Computed values

In4GaAl2P7 [Imm2]
functional: r2SCAN+D4
calculated widest gap near the Fermi level: 1.593 eV
calculated gap between filled and empty levels: 1.593 eV

MgLa<sub>2</sub>P<sub>2</sub> (101) surface [P4/mbm, No. 127], 10.6-Å-thick slab
functional: HSE12s
ionization energy: 3.1 eV